DFT results

Within PET-OMat-S (machine-learned potential), Al7MgCaSr (No. 115) is found to have a lowest optical phonon at the zone centre (negative if imaginary) of 28.72 cm⁻¹.
Within SevenNet-l3i5 (machine-learned potential), Cu3SO4F (No. 215) is found to have a lowest optical phonon at the zone centre (negative if imaginary) of 54.66 cm⁻¹.
C4H3BrN2 (P21/c) (at 3 GPa) was studied in rVV10, where its lowest optical phonon at the zone centre (negative if imaginary) equals 31.27 cm⁻¹.
ZnHg2BeTe4 (No. 160) was studied in MACE-MPA-0 (machine-learned potential), where its lowest optical phonon at the zone centre (negative if imaginary) equals 21.83 cm⁻¹.
dinickel silicide (No. 225) was studied in DFT (LDA), where its lowest optical phonon at the zone centre (negative if imaginary) equals 260.4 cm⁻¹.
Within rVV10, C6H13ClN2 (Cmc21) is found to have a lowest optical phonon at the zone centre (negative if imaginary) of 35.44 cm⁻¹.
Cs2N3Cl (No. 127) was studied in SevenNet-0 (machine-learned potential), where its lowest optical phonon at the zone centre (negative if imaginary) equals 31.12 cm⁻¹.
Sn4CuAu2 (No. 166) was studied in PET-OMAD-S (machine-learned potential), where its lowest optical phonon at the zone centre (negative if imaginary) equals 35.56 cm⁻¹.
Pb2IrU (No. 71) was studied in PET-OMat-S (machine-learned potential), where its lowest optical phonon at the zone centre (negative if imaginary) equals -26.85 cm⁻¹.
Within SevenNet-l3i5 (machine-learned potential), Ni3Sr2 (No. 164) is found to have a lowest optical phonon at the zone centre (negative if imaginary) of 54.66 cm⁻¹.
Within DFT (PBEsol), hexagonal trilithium antimonide (+1.2% biaxial strain parallel to (0001)) is found to have a lowest optical phonon at the zone centre (negative if imaginary) of 51.70 cm⁻¹, a mean electronic relative permittivity of 8.340 and a long-wavelength refractive index (mean over directions) of 2.888.
YHf4Fe5 (P4/mmm) was studied in PET-OMat-S (machine-learned potential), where its lowest optical phonon at the zone centre (negative if imaginary) equals 41.31 cm⁻¹.
HfZr7C4As (R3m) was studied in DFT (PBEsol), where its lowest optical phonon at the zone centre (negative if imaginary) equals 126.0 cm⁻¹.
Pt2ZnGa2 (P-3m1) was studied in DFT (r2SCAN), where its lowest optical phonon at the zone centre (negative if imaginary) equals 82.56 cm⁻¹.
Within r²SCAN+D3(BJ), Na2H11PO8 (No. 31) is found to have a lowest optical phonon at the zone centre (negative if imaginary) of 54.86 cm⁻¹.
Within MACE-MPA-0 (machine-learned potential), Cu8AgNiPt2 (No. 10) is found to have a lowest optical phonon at the zone centre (negative if imaginary) of 62.24 cm⁻¹.
Within SevenNet-0 (machine-learned potential), Pd5Ba6O15 (No. 155) is found to have a lowest optical phonon at the zone centre (negative if imaginary) of 52.71 cm⁻¹.
PdCoSi2 (No. 4) was studied in MACE-MPA-0 (machine-learned potential), where its lowest optical phonon at the zone centre (negative if imaginary) equals 81.50 cm⁻¹.
Ru2YGeP (No. 107) was studied in MACE-MPA-0 (machine-learned potential), where its lowest optical phonon at the zone centre (negative if imaginary) equals 95.39 cm⁻¹.
Cu5Pt2Ni (No. 47) was studied in PET-OMat-S (machine-learned potential), where its lowest optical phonon at the zone centre (negative if imaginary) equals 77.94 cm⁻¹.
Y3AsO6 (No. 148) was studied in DFT (PBEsol), where its lowest optical phonon at the zone centre (negative if imaginary) equals -174.2 cm⁻¹, its mean electronic relative permittivity equals 4.987, its long-wavelength refractive index (mean over directions) equals 2.233 and its birefringence (extraordinary less ordinary index) equals -0.066.
AlIrLu (No. 189) was studied in DFT (PBEsol), where its lowest optical phonon at the zone centre (negative if imaginary) equals 78.57 cm⁻¹.
Pd5Zn (C2/m) was studied in PET-OMat-S (machine-learned potential), where its lowest optical phonon at the zone centre (negative if imaginary) equals 82.28 cm⁻¹.
hexagonal indium mononitride (+2.25% biaxial (0001) strain at constant perpendicular cell length) was studied in DFT (PBEsol), where its lowest optical phonon at the zone centre (negative if imaginary) equals 87.40 cm⁻¹.
Within SevenNet-0 (machine-learned potential), ScGeTaO6 (No. 102) is found to have a lowest optical phonon at the zone centre (negative if imaginary) of 77.96 cm⁻¹.
Sn2CdMgCs4 (No. 12) was studied in DFT (PBEsol), where its lowest optical phonon at the zone centre (negative if imaginary) equals 33.30 cm⁻¹.
Within HSE03, Mg3Co2Y (No. 191) is found to have a lowest optical phonon at the zone centre (negative if imaginary) of 84.28 cm⁻¹.
Within PET-OMat-S (machine-learned potential), ZnCuYGe2 (No. 107) is found to have a lowest optical phonon at the zone centre (negative if imaginary) of 49.49 cm⁻¹.
Within PET-OMat-S (machine-learned potential), NpPSe (No. 129) is found to have a lowest optical phonon at the zone centre (negative if imaginary) of 47.53 cm⁻¹.
Al2GaMn (No. 139) was studied in hybrid DFT (HSE06) (remark: doubtful), where its lowest optical phonon at the zone centre (negative if imaginary) equals 136.0 cm⁻¹.
Within PET-MAD-S 1.6 (machine-learned potential), Zn6S3SeTe2 (No. 8) is found to have a lowest optical phonon at the zone centre (negative if imaginary) of 50.00 cm⁻¹.
Al2Ga2NSb3 (No. 156) was studied in PET-OMat-S (machine-learned potential), where its lowest optical phonon at the zone centre (negative if imaginary) equals -148.4 cm⁻¹.